First-principles data

1. FeB-type TiSi (space group Pnma), (100) surface, 16.3 Å film: PBE average distance from each atom to its closest neighbor 2.475 Å, film thickness measured between the outermost atomic centers 14.72 Å, minimum interatomic distance 2.385 Å
2. indium bismuthide (space group P4/nmm, #129), (100)-oriented surface, 7.5 Å thick film: PBE average distance from each atom to its closest neighbor 3.253 Å, film thickness measured between the outermost atomic centers 4.948 Å, minimum interatomic distance 3.190 Å
3. Al2AgCo (space group P4/mmm, #123), (110)-oriented surface, 6.0 Å thick film: PBEsol average distance from each atom to its closest neighbor 2.516 Å, film thickness measured between the outermost atomic centers 4.136 Å, minimum interatomic distance 2.375 Å
4. titanium orthosilicate (space group Cmmm, #65), (010)-oriented surface, 12.6 Å thick film: r2SCAN average distance from each atom to its closest neighbor 1.802 Å, film thickness measured between the outermost atomic centers 11.95 Å, minimum interatomic distance 1.693 Å
5. NbTa2C3 (space group Immm, #71), (010)-oriented surface, 4.5 Å thick film: PBE average distance from each atom to its closest neighbor 2.153 Å, film thickness measured between the outermost atomic centers 2.298 Å, minimum interatomic distance 2.136 Å
6. Ru2TaTi (space group Pmma, #51), (100)-oriented surface, 6.7 Å thick film: PBE average distance from each atom to its closest neighbor 2.639 Å, film thickness measured between the outermost atomic centers 4.498 Å, minimum interatomic distance 2.574 Å
7. Mo2W5 (space group Fmmm, #69), (100)-oriented surface, 4.8 Å thick film: PBE average distance from each atom to its closest neighbor 2.565 Å, film thickness measured between the outermost atomic centers 3.131 Å, minimum interatomic distance 2.491 Å
8. CdCl2-type cobalt(II) chloride (space group R-3m, #166), 2D form, 3-layer: rev-vdW-DF2 average distance from each atom to its closest neighbor 2.415 Å, separation of the outermost nuclei along the surface normal 14.22 Å, average layer spacing d_avg 5.764 Å